crystal, symmetry, system, functional, result
Ru-Ni-Ag compound Ru₂NiAg, Cmmm, "indium-on-silver substitution (InAg), 1 of 9 replaced", MACE-MPA-0 (machine-learned potential), energy of substitution -0.74 eV
Sc-Nb-Pt compound Sc₂NbPt₉, P4/mmm, "iridium-on-platinum substitution (IrPt) (site 2 of 4), 1 of 18 replaced", LDA, density of states within about 0.4 eV of the Fermi energy 0.457 states/eV per atom
YSc2AlO6, R3, "neutral Cu interstitial, 40-atom cell", HSE06, largest displacement of a host atom 0.304 Å
ScIn₄GaN₆ (scandium indium gallium nitride), Cm, "neutral indium vacancy (VIn) (site 3 of 4), supercell size: 36 atoms", r2SCAN+D3(BJ), net spin magnetisation per cell 3 μB; largest atomic spin magnetic moment 0.706 μB
BaTiO₃ (barium titanium oxide), C222₁, "cesium-on-barium substitution (CsBa) (site 1 of 2), 1 of 6 replaced", SOGGA, net spin magnetisation per cell 1 μB; largest atomic spin magnetic moment 0.462 μB
(010)-oriented VW₂GeSi₅ surface, Fmm2, 6.8 Å slab, r2SCAN, theoretical VBM–CBM gap 0.00 eV
Mg8PSe7, Immm, close pair, HSE06, theoretical largest spacing between adjacent energy levels near the Fermi level 2.383 eV; theoretical highest occupied to lowest unoccupied eigenvalue gap 2.383 eV; pair binding energy (negative = bound) -0.824 eV
SrLaCu2As2, P-3m1, -, SG4, density of states within about 0.2 eV of the Fermi energy 0.364 states/eV per atom